DFT results

r2SCAN+U+rVV10 run on alpha-MnMoO4-type CrVO4 in C2/m finished: ΔHf = -2.34 eV/atom
r2SCAN+rVV10 run on 4H-carborundum(0001) surface (remark: may be polar) finished: surface energy σ = 4.53 J/m2 [lab value: SiC (phase not stated): mean surface energy = 2.8 J/m² (ceramic)]
r2SCAN run on TlLaP2S6 in P21/c finished: shear modulus = 12 GPa, Young's modulus (Y) = 31 GPa
r2SCAN+rVV10 run on YZrSb in I4/mmm, (001) surface finished: surface energy σ = 1.05 J/m2
r2SCAN run on MgIrSn in Pnma finished: magnetic moment = 0.00 Bohr magnetons per atom
r2SCAN run on ZrWSi in Pnma finished: cell volume per atom = 16.8 Å^3/atom
PBEsol run on LaCuSi in P63/mmc finished: volumetric mass density = 6.16 g/cm^3, energy relative to competing phases = -19 meV/atom, D(EF) = 0.37 per eV per atom
HSE06 run on CuCd2GaS4 in Pmn21 finished: calculated Eg (direct) = 1.95 eV
the study of a molecule's splitting in DFT (r2SCAN, on a path from the gas that only a learned potential relaxed) run on Mg2Pd5Sb in Pbam, (201) surface (remark: on (201)) finished: kinetic barrier to dissociative adsorption of H2 gas with the r2SCAN meta-GGA = 0 eV
r2SCAN run on Tl2Zr(BO3)2 in R-3m finished: volumetric mass density = 6.46 g/cm^3, energy relative to competing phases = -2 meV/atom, cohesion energy = 6.00 eV/atom
r2SCAN run on MnGe15Te8Se8 in P1 finished: ΔHf = -0.12 eV/atom
r2SCAN run on Nd2SnTe in I41/amd finished: lowest antisite pair formation energy = 0.28 eV